DFT results

layered antiperovskite Na4OI2
functional: r2SCAN shifted to the HSE06 gap
ordinary-ray index of refraction at a wavelength of 589 nm: 1.84
refractive index along the c axis at 589 nm: 1.85

LiFe(AsO4)(CO3) (No. 1)
functional: r2SCAN+U shifted to the HSE06 gap
real part of the refractive index at 589 nm with the electric field 18° off the b axis: 1.83
RI at 589 nm (vibration direction 28° from a): 2.10
refractive index at 589 nm at 13° to the c axis: 3.62

K2CaUS4 (No. 10)
functional: r2SCAN+rVV10 shifted to the HSE06 gap
refractive index at 589 nm at 39° to the c axis: 2.03
RI at 589 nm (vibration direction 21° from a): 2.16
b-axis refractive index at 589 nm: 2.26

Tl2ReO2F4 (No. 12)
functional: r2SCAN+rVV10 shifted to the HSE06 gap
refractive index at 589 nm at 32° to the c axis: 1.87
b-axis refractive index at 589 nm: 1.95
RI at 589 nm (vibration direction 34° from a): 2.34

RbYPuCl6 (P-31c)
functional: r2SCAN+rVV10 shifted to the HSE06 gap
ordinary-ray index of refraction at a wavelength of 589 nm: 1.53
refractive index along the c axis at 589 nm: 1.67

HgBeSe2 (No. 115)
functional: r2SCAN shifted to the HSE06 gap
ordinary-ray index of refraction at a wavelength of 589 nm: 3.00
refractive index along the c axis at 589 nm: 3.19

C11H9ClN2O2 (No. 2)
functional: r2SCAN+rVV10 shifted to the HSE06 gap
real part of the refractive index at 589 nm with the electric field 49° off the b axis: 1.50
RI at 589 nm (vibration direction 33° from a): 1.96
real part of the refractive index at 589 nm with the electric field 42° off the b axis: 2.13

BaCaSe2 (No. 160)
functional: r2SCAN+rVV10 shifted to the HSE06 gap
ordinary-ray index of refraction at a wavelength of 589 nm: 2.33
refractive index along the c axis at 589 nm: 2.44

6R-PbI2 (No. 166)
functional: r2SCAN+rVV10 shifted to the HSE06 gap
ordinary-ray index of refraction at a wavelength of 589 nm: 2.65
refractive index along the c axis at 589 nm: 2.60
lab value: PbI2 (P-3m1): refractive index 2.8 (at 589 nm, in the basal plane), refractive index 2.13 (at 589 nm, along c)

Pb2US4Br (No. 12)
functional: r2SCAN+rVV10 shifted to the HSE06 gap
refractive index at 589 nm at 26° to the c axis: 2.79
b-axis refractive index at 589 nm: 3.19
RI at 589 nm (vibration direction 53° from a): 3.39

Cs2Mg2Te3 (C2/m)
functional: r2SCAN+rVV10 shifted to the HSE06 gap
refractive index at 589 nm for light polarized nearly perpendicular to the ab plane: 2.27
b-axis refractive index at 589 nm: 2.28
RI at 589 nm (vibration direction 7° from a): 2.30

K2TeClF5 (No. 14)
functional: r2SCAN shifted to the HSE06 gap
refractive index n at 589 nm for polarisation normal to (100): 1.52
b-axis refractive index at 589 nm: 1.57
refractive index along the c axis at 589 nm: 1.60

Ca2CuRuO6 (P21/c)
functional: r2SCAN shifted to the HSE06 gap
b-axis refractive index at 589 nm: 2.53
refractive index at 589 nm at 16° to the c axis: 2.71
RI at 589 nm (vibration direction 19° from a): 2.89

LaZnPO (No. 166)
functional: r2SCAN shifted to the HSE06 gap
ordinary-ray index of refraction at a wavelength of 589 nm: 3.07
refractive index along the c axis at 589 nm: 3.05

TlMn2Br6 (No. 162)
functional: r2SCAN+U+rVV10 shifted to the HSE06 gap
ordinary-ray index of refraction at a wavelength of 589 nm: 1.75
refractive index along the c axis at 589 nm: 1.47

CmHI2 (No. 160)
functional: r2SCAN+rVV10 shifted to the HSE06 gap
ordinary-ray index of refraction at a wavelength of 589 nm: 2.38
refractive index along the c axis at 589 nm: 2.35

TbCl2F (No. 15)
functional: r2SCAN shifted to the HSE06 gap
b-axis refractive index at 589 nm: 1.80
refractive index at 589 nm at 9° to the c axis: 1.82
n (λ = 589 nm, E nearly ⊥ bc): 1.87

Sm2(SeO3)3 (No. 2)
functional: r2SCAN shifted to the HSE06 gap
real part of the refractive index at 589 nm with the electric field 43° off the b axis: 1.85
RI at 589 nm (vibration direction 4° from a): 1.90
refractive index at 589 nm at 50° to the c axis: 1.99

Rb2SnBr2Cl2 (I4/mmm)
functional: r2SCAN+rVV10 shifted to the HSE06 gap
ordinary-ray index of refraction at a wavelength of 589 nm: 2.38
refractive index along the c axis at 589 nm: 1.98

Ag2ReCl6 (R-3)
functional: r2SCAN+rVV10 shifted to the HSE06 gap
ordinary-ray index of refraction at a wavelength of 589 nm: 2.27
refractive index along the c axis at 589 nm: 2.20

α-LiBNH5
functional: r2SCAN+rVV10 shifted to the HSE06 gap
refractive index n_a at 589 nm: 1.64
b-axis refractive index at 589 nm: 1.65
refractive index along the c axis at 589 nm: 1.64

Ca2CdBiP (No. 36)
functional: r2SCAN+rVV10 shifted to the HSE06 gap
refractive index n_a at 589 nm: 3.76
b-axis refractive index at 589 nm: 4.18
refractive index along the c axis at 589 nm: 4.12

Ce6CdSi2S14 (No. 143)
functional: r2SCAN shifted to the HSE06 gap
ordinary-ray index of refraction at a wavelength of 589 nm: 2.44
refractive index along the c axis at 589 nm: 2.47

CdSbO2I (No. 11)
functional: r2SCAN shifted to the HSE06 gap
b-axis refractive index at 589 nm: 2.38
n (λ = 589 nm, E nearly ⊥ bc): 2.42
refractive index at 589 nm at 6° to the c axis: 2.51

Ca3Bi2 (No. 164)
functional: r2SCAN shifted to the HSE06 gap with spin–orbit coupling
ordinary-ray index of refraction at a wavelength of 589 nm: 3.56
refractive index along the c axis at 589 nm: 4.53

RbBi(SO4)2 (No. 148)
functional: r2SCAN shifted to the HSE06 gap with spin–orbit coupling
ordinary-ray index of refraction at a wavelength of 589 nm: 1.77
refractive index along the c axis at 589 nm: 1.79

Mg(NO3)2·2H2O (No. 14)
functional: r2SCAN+rVV10 shifted to the HSE06 gap
b-axis refractive index at 589 nm: 1.49
refractive index at 589 nm at 8° to the c axis: 1.62
n (λ = 589 nm, E nearly ⊥ bc): 1.71

Na3Fe(NH3)(CN)5·7H2O (P-1)
functional: r2SCAN+rVV10 shifted to the HSE06 gap
refractive index at 589 nm at 41° to the c axis: 1.58
refractive index at 589 nm at 49° to the c axis: 1.64
RI at 589 nm (vibration direction 26° from a): 1.65

C5H11CuNO7S (No. 4)
functional: r2SCAN+rVV10 shifted to the HSE06 gap
RI at 589 nm (vibration direction 28° from a): 1.65
b-axis refractive index at 589 nm: 1.67
refractive index at 589 nm at 41° to the c axis: 1.71

InCrUO6 (No. 163)
functional: r2SCAN+U shifted to the HSE06 gap
ordinary-ray index of refraction at a wavelength of 589 nm: 2.37
refractive index along the c axis at 589 nm: 2.36

Ag2V3PoS6 (No. 189)
functional: r2SCAN shifted to the HSE06 gap
ordinary-ray index of refraction at a wavelength of 589 nm: 3.74
refractive index along the c axis at 589 nm: 4.91

C17H17N3 (No. 2)
functional: r2SCAN+rVV10 shifted to the HSE06 gap
refractive index at 589 nm at 38° to the c axis: 1.70
RI at 589 nm (vibration direction 27° from a): 1.81
real part of the refractive index at 589 nm with the electric field 53° off the b axis: 1.98